First-principles data

alpha-YC2, V_Y^{0}, carbon-rich, 24 atoms/cell by PET-MAD-S 1.6 (machine-learned potential) -> ΔE_f 3.8 eV